Task: estimate the PET-OMat-S (machine-learned potential) result for InLiNa$_{2}$Br$_{2}$Cl$_{4}$ (P1, no. 1) ([100] axis strained by +1.6%, remaining dimensions unchanged).
Answer: E(ε) − E(0) 0.690 meV atom⁻¹ and uniaxial stress (+ tensile, − compressive) 0.491 GPa

Q: What does GFN1-xTB (tight binding) give for 3C-silicon carbide (+1% (111) biaxial strain, out-of-plane dimension fixed)?
A: The E(ε) − E(0) is 3.629 meV atom⁻¹ and the ⟨σ$_{∥}$⟩ (tension positive) is 5.046 GPa.

Q: What does BEEF-vdW give for V$_{2}$HfBaO$_{8}$ (P$\bar{3}$m1, no. 164) (+2% (10$\bar{1}$0) biaxial strain, out-of-plane dimension fixed)?
A: The E(ε) − E(0) is 4.987 meV atom⁻¹ and the ⟨σ$_{∥}$⟩ (tension positive) is 2.506 GPa.

Q: What does r2SCAN give for silver gallium oxide (AgGaO$_{2}$) (I$\bar{4}$2d, no. 122) (-2.4% strain applied along the [110] axis)?
A: The E(ε) − E(0) is 1.947 meV atom⁻¹ and the uniaxial stress (+ tensile, − compressive) is -1.905 GPa.

Q: What does WC give for ordered Sc$_{0.5}$Al$_{0.5}$N (R$\bar{3}$m, no. 166) (-2.4% strain applied along the [11$\bar{2}$0] axis)?
A: The E(ε) − E(0) is 7.708 meV atom⁻¹ and the uniaxial stress (+ tensile, − compressive) is -10.78 GPa.

Q: What does HSE06 give for ordered HgSe$_{0.75}$Te$_{0.25}$ (R3m, no. 160) (biaxial ε$_{∥}$ = -1.2%, (11$\bar{2}$0) plane)?
A: The E(ε) − E(0) is 2.095 meV atom⁻¹ and the ⟨σ$_{∥}$⟩ (tension positive) is -0.930 GPa.

Q: What does SevenNet-0 (machine-learned potential) give for MgCuO2 (Cmme) (+3% uniaxial strain along [010])?
A: The E(ε) − E(0) is 4.136 meV atom⁻¹ and the uniaxial stress (+ tensile, − compressive) is 4.279 GPa.

Task: estimate the PET-OMat-S+D3(BJ) (machine-learned potential) result for Al$_{4}$SiC$_{4}$ (P6$_{3}$mc, no. 186) ([1$\bar{1}$00] axis strained by +3%, remaining dimensions unchanged).
Answer: E(ε) − E(0) 10.59 meV atom⁻¹ and uniaxial stress (+ tensile, − compressive) 9.896 GPa

Q: What does GFN1-xTB (tight binding) give for zinc-blende boron phosphide (F$\bar{4}$3m, no. 216) (-2.4% strain applied along the [001] axis)?
A: The E(ε) − E(0) is 5.620 meV atom⁻¹ and the uniaxial stress (+ tensile, − compressive) is -6.223 GPa.

Q: What does PBEsol give for AuRbC$_{2}$ (P4/mmm, no. 123) ([001] axis strained by -4.5%, remaining dimensions unchanged)?
A: The E(ε) − E(0) is 77.50 meV atom⁻¹ and the uniaxial stress (+ tensile, − compressive) is -23.29 GPa.

Task: estimate the r2SCAN result for SrSnO3 (Imma) (+4.5% shear strain between [001] and [100]).
Answer: E(ε) − E(0) 4.457 meV atom⁻¹ and shearing stress 2.515 GPa

Task: estimate the vdW-DF2 result for zinc-blende ZnO (biaxial ε$_{∥}$ = -1.6%, (110) plane).
Answer: E(ε) − E(0) 3.904 meV atom⁻¹ and ⟨σ$_{∥}$⟩ (tension positive) -3.238 GPa